tetragonal SnCdS2 (space group #123) was studied in rev-vdW-DF2, where its E_form equals -0.59 eV/atom. Cu2CdSnSe2S2 (space group Fmm2) was studied in LDA, where its E_form equals -0.42 eV/atom. Within r²SCAN, hexagonal HfMoC2 (space group #194) is found to have an E_form of -0.69 eV/atom. hexagonal BaRh3B2 (space group #191) was studied in r²SCAN, where its E_form equals -0.49 eV/atom. orthorhombic Li3SbSe2Te2 (space group #35) was studied in LAK (remark: doubtful: it includes the strain energy of another functional's geometry), where its E_form equals -0.68 eV/atom. Within GGA-PBEsol, tetragonal NbFeNiSi2 (space group #119) is found to have an E_form of -0.56 eV/atom. Within PET-OMat-S (machine-learned potential), cubic Re3Si (space group #223) is found to have an E_form of 0.27 eV/atom. In experiments on Re3Si (phase not stated), the formation enthalpy is -52.72 kJ/mol. Within r2SCAN-L, orthorhombic ScZr2N2 (space group #71) (remark: doubtful: it includes the strain energy of another functional's geometry) is found to have an E_form of -1.56 eV/atom. Within PET-OMat-S (machine-learned potential), tetragonal AgIr2CuAl4 (space group #99) is found to have an E_form of -0.52 eV/atom. Si4S7O (space group P1) was studied in GGA-PBEsol, where its E_form equals -0.85 eV/atom. tetragonal CuHfP2 (space group #129) was studied in vdW-DF-cx, where its E_form equals -0.77 eV/atom. Within vdW-DF-cx, cubic TiMo2Cu (space group #216) (remark: doubtful: it includes the strain energy of another functional's geometry) is found to have an E_form of 0.06 eV/atom.